According to DFT (PBEsol), a neutral aluminum monovacancy in L12 ScAl3 (#221) (32-atom cell) has a near-Fermi-level density of states (DOS, window half-width ≈ 0.4 eV) of 0.354 states/eV per atom.